## amorphous GeSe, reaction Ge-Ge + H2 → Ge-H + H-Ge of one molecule with one Ge-Ge bond, at the bond with the lowest transition state found
rev-vdW-DF2 on r2SCAN+rVV10 geometries results
remark: barely checked against measurements; a learned potential made the glass; probably about 0.2 eV too low, to judge by coupled cluster on molecules
activation barrier ΔE‡ referenced to the molecule's most stable precursor state at the bond: 0.31 eV

## Au₃Hf (space group Pmmn, no. 59), in the setting with a < b
r²SCAN results
remark: not checked against measurements
e-ph coupling constant: 0.387
λtr along the a axis: 0.390
λtr along the b axis: 0.433
λtr along the c axis: 0.414
Allen-Dynes logarithmic average phonon frequency: 9.09 meV

## zinc blende AlN with Sr on 12.5% of the cation sites and Si on 12.5% of the cation sites, stress-free, one quasi-random Al36Sr6Si6N48 cell
GGA-PBEsol results
remark: not checked against measurements
cell length a: 4.484 Å

## NiSi₂ (space group Fm3̄m, no. 225), random substitution of nickel by cobalt, 2.9 defects per 100 lattice sites, i.e. 9% of the Ni sublattice
GGA-PBEsol results
shortest Co–Co distance: 3.81 Å
closest Co···Ni contact: 3.79 Å
closest Co···Si contact: 2.29 Å
shortest Ni–Ni distance: 3.78 Å
closest Ni···Si contact: 2.31 Å
shortest Si–Si distance: 2.63 Å

## monoclinic Ga₂O₃, complex formed by a gallium vacancy and sulfur on the oxygen site (V_Ga–S_O), 4 O around the Ga site (mean 1.84 Å) and 3 Ga around the O site (mean 1.87 Å), M = 0 μ_B for charge +3, 1 μ_B for charge +2
r2SCAN + one-dimensional multiphonon theory with HSE06 coupling results
remark: it has rearranged away from the named sites; the same atoms are lower as another defect; one charge is never the lowest (negative U); one vibration describes it poorly; from an extrapolated curve; such values missed their lab check badly, and real capture can be far faster
electron capture cross section by direct multiphonon emission at 300 K for the defect in charge state +3: 1.2e-14 cm²

## a shorted capacitor of polar (Pca21) Hf0.5Zr0.5O2 (001) between Ta-ended TaN(111) electrodes, 8 cation planes thick, ordered alloy, rock-salt TaN strained to fit the film, abrupt single-domain model, polarization counted from cubic fluorite, with 1/2 O added and 1/2 H added for each outermost cation at its top interface, at the top electrode
LDA on r2SCAN+rVV10 geometries results
remark: the same calculation in r2SCAN+rVV10 missed its lab check; an electrode reconstructed; a band edge may be pinned at the Fermi level; includes any change in the interface's bonding
change in electron barrier height on polarisation reversal (pointing away from the electrode minus towards it): -0.89 eV

## lone Hf ad-atom on Pd(111)
r2SCAN+rVV10 results
remark: this method missed its lab check on metal adatoms; the slab's magnetism may be an artefact
E_ads (vs. isolated atom, negative = bound): -7.753 eV

## the gas-phase dissociative ionization e⁻ + Rh(NMe2) → Rh + NMe2⁺ (rearranged) + 2 e⁻
r2SCAN-D4//ωB97X-D3(BJ) results
remark: not checked against measurements; a ground state's spin is unsure; an atom's spin-orbit lowering may be too small
thermochemical threshold at 0 K: 8.24 eV

## wurtzite Al₀.₆₇Sc₀.₃₃N co-doped with Ca (2.08% of cation sites) and Ti (2.08% of cation sites), no applied stress, one quasirandom Al₃₀Sc₁₆TiCaN₄₈ supercell, single-domain homogeneous reversal by way of the h-BN-type structure
HSE06 on r2SCAN+rVV10 geometries results
theoretical energy gap (at the transition state): 2.83 eV

## polar orthorhombic (Pca21) HfO2 with La on 6.25% of the cation sites and V on 6.25% of the cation sites, stress-free, one quasi-random Hf28La2V2O64 cell, single domain, axis 1 the long one and 3 along the polarization as counted from fluorite
r²SCAN results
remark: not checked against measurements; uncertain, as one strain is very soft; functionals disagree widely
piezoelectric modulus d33: 0.5 pm/V

## reaction Al(CH3CH(CH2)CH3)2(Cp)* → Al(CH3CH(CH2)CH3)2* + (Cp)* on Al/Cu-terminated η2-CuAl(001) (axes b < c < a)
RPBE//rev-vdW-DF2 results
remark: an adsorbate's ring lies on the surface, and has nearly left its metal; the reactant is unbound in this method, so this means little; the top lies below the separated reactants or products
activation energy from the adsorbed reactant: -0.01 eV

## an O vacancy near the interface of HfO2/SiO2 on Si(110), 0.4 Å into the amorphous SiO2 from interface 3, the second interface of SiO2 with HfO2, total charge 0, reaction: Si-Si + H2 → Si-H + H-Si
r2SCAN+rVV10 results
remark: one path at one site in one model; the reactants have a lower arrangement; not checked against measurements
energy barrier from the initial state to the transition state: 2.18 eV
reaction energy ΔEr (EFS − EIS): -0.23 eV

## CO₂* → CO* + O* on Si/Ti-terminated Ti₅Si₃(0001)
r2SCAN+rVV10//rev-vdW-DF2 results
remark: not checked against measurements; run without spin, with rev-vdW-DF2's change with spin added; the program warned about an electronic state; an adsorbed atom has sunk below the surface
ΔE of reaction with adsorbates at infinite separation: -3.12 eV

## clean (110) surface of tantalum, reacted ClF3 (split into Cl (on Ta) and 3 × F (on Ta)), surface coverage 0.81 nm⁻²
r2SCAN on r2SCAN+rVV10 geometries results
remark: other products may be lower
electron work function (EWF) with adsorbate: 4.60 eV

## m-HfO₂, complex formed by an oxygen vacancy and sulfur on the oxygen site (V_O–S_O), charge -1, spin 1/2, on the O site with 3 Hf at a mean 2.08 Å and the O site with 3 Hf at a mean 2.08 Å, about C1 symmetry, nucleus: Hf with 7 O at 2.05 to 2.24 Å, 3.38 Å from the atom with the most spin
r2SCAN on HSE06 geometries results
remark: hardly checked against measurements for such a metal; this charge is never the stable one; the orbital term is left out, and may be large; the isotropic part lacks core polarization
isotropic component of the ¹⁷⁷Hf hyperfine tensor: 13.2 MHz
¹⁷⁷Hf anisotropic hyperfine parameter b (A∥ = a + 2b): 0.48 MHz

## β-Si3N4(0001) with 6.0 NH2 and 6.0 NH per nm², reaction N-H* + Ge(OMe)4 → N-Ge(OMe)3* + MeOH (first ligand exchange), 1.50 nm² cell
r2SCAN+rVV10 results
vibrational zero-point contribution to the energy barrier from the adsorbed state: -0.15 eV
ΔZPE (separated reactants → transition state): -0.08 eV
ΔE_ZPE for reactant adsorption before reaction: 0.07 eV
zero-point energy correction to the reaction energy (separated reactants to separated products): -0.03 eV

## bare RuO2(110), etch step *Ru + *OH + HBr(g) → *Ru-Br + H2O(g) (HBr turning OH into H2O; once the site has reacted with 1 HBr), 1.18 nm² cell
r2SCAN+rVV10 results
remark: r2SCAN+rVV10's magnetism here may be an artefact
zero-point energy correction to the reaction energy, from separated reactants to separated products: 0.04 eV

## near-interface O dangling-bond defect (O bonded to two Al) with additional H in a-Al₂O₃/monolayer WSe₂, distance from interface 1 into the amorphous Al₂O₃: 1.5 Å
r2SCAN+rVV10 results
remark: one site in one model; a lower structure may be missing; not checked against measurements
binding energy (positive if bound) relative to interstitial H 4.8 Å into the amorphous Al2O3 (Fermi level at the VBM of monolayer WSe2): 1.90 eV
binding energy (positive if bound) relative to interstitial H 4.8 Å into the amorphous Al2O3 (Fermi level at mid-gap of monolayer WSe2): 1.90 eV
binding energy (positive if bound) relative to interstitial H 4.8 Å into the amorphous Al2O3 (Fermi level at the CBM of monolayer WSe2): 1.67 eV

## HCOOH(ads) → COOH(ads) + H(ads) on Mo(321) at a N(CH₃)₂ precoverage of 3.6 nm⁻², 1.11 nm² surface supercell
harmonic transition-state theory on r2SCAN+rVV10//rev-vdW-DF2 results
remark: the same calculation in rev-vdW-DF2 missed its lab check on clean surfaces' barriers; any barrier to entering the layer is left out
decadic logarithm of the reactive sticking coefficient at 300 °C in the absence of blocking by the layer: 0.0

## AlNTi₂ (space group P6₃/mmc, no. 194), C bound to the Al vacancy, 3 Ti and 2 Al around C, counting the energy to form the vacancy, diamond as the C source, removed Al placed in a pure Al reservoir
RPBE on rescaled r2SCAN geometries results
remark: not checked against measurements; a site further from the vacancy may bind it more
heat of solution without zero-point correction: 3.61 eV

## WF₆ on Si-terminated tetragonal WSi₂(112) at an initial Si adatom coverage of 14.5 × 10¹⁴ cm⁻², 1.24 nm² surface supercell
RPBE//rev-vdW-DF2 results
remark: the same calculation in rev-vdW-DF2 missed its lab check on clean surfaces; an adsorbed state may be short-lived; the search may have missed a lower arrangement of the layer
binding energy to the surface (negative if bound): 0.07 eV

## interstitial C in the subsurface of Si-terminated ZrSi₂(021), a, b, c with c < a < b, 1.6 atoms of C per nm², most favourable site in the first 2.58 Å under the surface
RPBE on rescaled rev-vdW-DF2 geometries results
remark: the same calculation in rev-vdW-DF2 missed its lab check on pure metals; a host atom moved far off its site
carbon absorption energy from CH₄ gas with release of 2 H₂ to the gas phase (positive = endothermic): 2.49 eV
energy relative to the C adatom: 0.69 eV

## Ru_Si substitutional defect at the coincidence-site-lattice interface of Si-terminated CoSi₂(111) and Ti(0001), A = 0.86 nm² per solute, coincidence lattice of 7:12 surface meshes, azimuthal rotation 10.9°, Ti strained by -2.2% and -2.2%
r²SCAN results
remark: this method missed its lab check; an idealized interface, with no sites tried inside the Ti; the partner has distorted; a lower, rearranged form isn't counted; the host has moments that may be an artifact; the interface was relaxed in a higher electronic state; the conductor would break within itself first
ΔW_sep per solute atom (Rice-Wang), solute on the CoSi₂ fracture surface, negative for embrittlement: -0.71 eV
change in Griffith work of interfacial separation due to the solute, per unit area, solute on the CoSi₂ free surface after cleavage: -0.13 J/m^2

## Ta–O bond cleavage in TaO(OH)₂-OTaO(OH)₂ (a cluster model of Ta₂O₅) by HF in aqueous solution, 1 M etchant, 6 more waters treated explicitly, bond from the metal to the incoming group forms first
ωB97M-V/C-PCM//B3LYP-D4 results
remark: this method missed its lab check; the metal has fewer neighbors than in many solids, so may react far more easily than its film; the metal may hold too few waters; ωB97M-V's barriers on metals are below measured ones; forms with a further bridge, which can be much lower, were left out
Gibbs free energy barrier at 25 °C (largest rise from the reactants or any preceding minimum): 76.1 kJ mol⁻¹
decadic logarithm of the Eyring–Polanyi rate per bond in s⁻¹ at 25 °C with etchant at 1 mol dm⁻³: -0.5